Formula & Space group & System & Theory & Remark & Result \\
\hline
monoclinic ordered GaTe$_{0.375}$Se$_{0.375}$S$_{0.25}$ & Pm & +4.5% shear strain between [100] and [010] & SevenNet-l3i5+D3(BJ) (machine-learned potential) & - & E(ε) − E(0) 2.999 meV/atom; tangential stress 0.825 GPa \\
rhombohedral Ga$_{7}$P$_{4}$As$_{2}$Sb & R3m & -1.5% uniaxial strain along [0001] & DFT (PBE) & - & E(ε) − E(0) 2.208 meV/atom; stress along the uniaxial loading direction (positive for tension) -1.944 GPa \\
WTiO4 & Cmmm & -3% uniaxial strain along [100], other dimensions held & PET-OMAD-S (machine-learned potential) & - & E(ε) − E(0) 18.68 meV/atom; stress along the uniaxial loading direction (positive for tension) -19.53 GPa \\
tetragonal rubidium titanium fluoride (Rb$_{3}$TiF$_{7}$) & P4/mbm & +0.5% biaxial strain in the (001) plane & SevenNet-l3i5 (machine-learned potential) & - & E(ε) − E(0) 0.088 meV/atom; half-trace of the in-plane stress tensor (compression negative) 0.149 GPa \\
monoclinic Ni$_{3}$Al$_{4}$ intermetallic & C2/m & -0.8% uniaxial strain along [100] & EAM (force field) & - & E(ε) − E(0) 0.370 meV/atom; stress along the uniaxial loading direction (positive for tension) -1.024 GPa \\
Ni2GeSi & Pmc21 & +1.5% uniaxial strain along [100] & MACE-MPA-0 (machine-learned potential) & - & E(ε) − E(0) 0.533 meV/atom; stress along the uniaxial loading direction (positive for tension) 0.917 GPa \\
cesium-I & - & -1.5% biaxial strain in the (111) plane & SevenNet-l3i5 (machine-learned potential) & doubtful: the result may have an error that comes from the set-up or the analysis & E(ε) − E(0) 0.000 meV/atom; half-trace of the in-plane stress tensor (compression negative) 0.000 GPa \\
cubic ordered Ba$_{0.5}$Sr$_{0.5}$TiO$_{3}$ & Fm$\bar{3}$m & +4.5% biaxial strain in the (001) plane, other dimensions held & DFT (PBE) & - & E(ε) − E(0) 53.39 meV/atom; half-trace of the in-plane stress tensor (compression negative) 13.69 GPa \\
rhombohedral zinc hafnium tin oxide (Zn$_{2}$HfSnO$_{6}$) & R3 & -1% biaxial strain in the (0001) plane & DFT (PBE) & - & E(ε) − E(0) 2.455 meV/atom; half-trace of the in-plane stress tensor (compression negative) -3.291 GPa \\
rhombohedral Sb$_{2}$SeTe$_{2}$ & R3m & +2% uniaxial strain along [11-20] & PBE+D3(BJ) & - & E(ε) − E(0) 1.937 meV/atom; stress along the uniaxial loading direction (positive for tension) 1.048 GPa \\
orthorhombic sodium lanthanum zirconium oxide (NaLaZr$_{2}$O$_{6}$) & Pmma & +1.2% biaxial strain in the (010) plane & r2SCAN meta-GGA & - & E(ε) − E(0) 3.753 meV/atom; half-trace of the in-plane stress tensor (compression negative) 3.809 GPa \\
hexagonal sodium palladium nickel germanide (Na$_{2}$Pd$_{3}$Ni$_{3}$Ge$_{4}$) & P6/mmm & +1% uniaxial strain along [0001], other dimensions held & PET-OMat-S (machine-learned potential) & - & E(ε) − E(0) 1.032 meV/atom; stress along the uniaxial loading direction (positive for tension) 1.992 GPa \\
cubic PbZr$_{3}$O$_{4}$F$_{6}$ & Fm$\bar{3}$m & +0.75% biaxial strain in the (001) plane & DFT (PBEsol) & - & E(ε) − E(0) 0.771 meV/atom; half-trace of the in-plane stress tensor (compression negative) 1.802 GPa \\
hexagonal In$_{2}$SbI & P6$_{3}$mc & -1% biaxial strain in the (0001) plane & PBE+D3(BJ) & - & E(ε) − E(0) 1.112 meV/atom; half-trace of the in-plane stress tensor (compression negative) -0.457 GPa \\
2H-SnS2 & P-3m1 & +1% biaxial strain in the (0001) plane, other dimensions held & MACE-MPA-0+D3(BJ) (machine-learned potential) & - & E(ε) − E(0) 2.554 meV/atom; half-trace of the in-plane stress tensor (compression negative) 1.791 GPa \\
zinc blende indium antimonide & - & +1.6% uniaxial strain along [111] & DFT (PBEsol) & - & E(ε) − E(0) 1.796 meV/atom; stress along the uniaxial loading direction (positive for tension) 1.065 GPa \\
hexagonal tin molybdenum sulfide (SnMoS$_{4}$) & P$\bar{6}$m2 & +3% uniaxial strain along [0001] & PBE+D3(BJ) & - & E(ε) − E(0) 2.012 meV/atom; stress along the uniaxial loading direction (positive for tension) 1.166 GPa \\
hexagonal cobalt germanide (Co$_{3}$Ge$_{2}$) & P$\bar{6}$m2 & +0.75% uniaxial strain along [0001] & CHGNet 0.3.0 (machine-learned potential) & - & E(ε) − E(0) 0.399 meV/atom; stress along the uniaxial loading direction (positive for tension) 1.345 GPa \\
monoclinic cobalt nickel silicide (Co$_{3}$NiSi$_{8}$) & C2/m & +2% uniaxial strain along [100] & GFN1-xTB (tight binding) & - & E(ε) − E(0) 2.230 meV/atom; stress along the uniaxial loading direction (positive for tension) 2.476 GPa \\
orthorhombic Al$_{3}$PAs$_{2}$ & Imm2 & +2% uniaxial strain along [100], other dimensions held & revPBE & - & E(ε) − E(0) 3.635 meV/atom; stress along the uniaxial loading direction (positive for tension) 2.536 GPa \\
tetragonal potassium magnesium arsenide (KMgAs) & P4/nmm & +1.5% biaxial strain in the (100) plane & PET-OMAD-S (machine-learned potential) & - & E(ε) − E(0) 2.234 meV/atom; half-trace of the in-plane stress tensor (compression negative) 0.872 GPa \\
trigonal indium gallium aluminum nitride (InGaAlN$_{3}$) & P3m1 & -2.4% uniaxial strain along [0001] & MACE-MPA-0 (machine-learned potential) & - & E(ε) − E(0) 7.663 meV/atom; stress along the uniaxial loading direction (positive for tension) -8.081 GPa \\
monoclinic Ti$_{8}$Al$_{4}$CN$_{3}$ & P2/m & +1% biaxial strain in the (001) plane & PET-OMAD-S (machine-learned potential) & - & E(ε) − E(0) 2.390 meV/atom; half-trace of the in-plane stress tensor (compression negative) 2.897 GPa \\
orthorhombic iron gallium nitride (Fe$_{2}$GaN$_{3}$) & Imm2 & +2.4% biaxial strain in the (100) plane, other dimensions held & SevenNet-0 (machine-learned potential) & - & E(ε) − E(0) 10.11 meV/atom; half-trace of the in-plane stress tensor (compression negative) 5.895 GPa \\